{"formula": "c-Si", "case": "Al_{i} defect, spin magnetic moments of 1 and 0 μB in charge states +2 and +1, respectively", "xc": "r2SCAN meta-GGA", "remark": "one charge would lose its carrier to a band; such barriers missed their lab check, and real ones can be far lower", "classical hole trapping barrier from configuration-coordinate potential energy curves, defect charge +1 before capture [eV]": 0.03, "Marcus barrier for hole capture in charge state +1 [eV]": 0.03}
{"formula": "the aqueous cleavage of the Si-H bond of SiH(SiH3)2-H (a cluster model of silicon) by HF2⁻ with NH4⁺", "case": "3 further explicit waters, etchant at 1 mol/L, its parts already together, associative path", "xc": "B3LYP-D4/C-PCM", "remark": "this method missed its lab check", "Gibbs free energy rise ΔG (25 °C, between the two barrier-defining points of ωB97M-V) [kJ/mol]": 98.7}